Simulation summary

compound & space group & system & method & isomeric shift of ruthenium referred to Ru metal [mm/s] & quadrupolar coupling constant at the Ru nucleus [mm/s] & V$_{zz}$(Ru) [×10²¹ V/m²] & quadrupole asymmetry parameter for ruthenium \\
\hline
monoclinic LiPbRu$_{2}$O$_{8}$ & No. 12 & 99Ru Mössbauer spectrum & r2SCAN & 0.57 & 0.16 & 2.09 & 0.16 \\